Computed values

Q: What does r2SCAN+rVV10 give for LaYAsTe (R3m)?
A: The ε_2^inter(0.5 eV) is 8.7, the ε_2^inter(0.75 eV) is 3.6, the ε_2^inter(1 eV) is 9.2, the ε_2^inter(1.25 eV) is 3.2, the ε_2^inter(1.5 eV) is 1.8 and the ε_2^inter(2 eV) is 2.1.